Ba2ZnAl3Si4 [P-4m2], no spin by DFT-r2SCAN => ΔEf -0.31 eV/atom
EuTiNb2N4 [P-3m1] by DFT-HSE06 => ΔEf -1.31 eV/atom